Q: What does r2SCAN+D3(BJ)-ATM give for Na4Be4As3P [I4mm]?
A: The formation energy per atom is -0.5 eV/atom.

Q: What does HSE06 give for Ge4S2SeTe [C2/m]?
A: The volume per atom is 22 Å3/atom.

Q: What does r²SCAN give for NaRhS2 [P-3m1] (-1% uniaxial strain along [11-20])?
A: The lowest Γ-point phonon frequency excluding acoustic modes (imaginary reported as negative) is 132.0 1/cm, the ε∞ (isotropic average) is 9.573 and the long-wavelength index of refraction (isotropic average) is 3.094.

Task: estimate the r²SCAN result for Th₂N₂Se [P3̄m1, trigonal] (+2% [11̄00] uniaxial strain, lateral dimensions fixed) (remark: without LO-TO splitting).
Answer: highest phonon wavenumber at q = 0 (without LO–TO splitting) 494 1/cm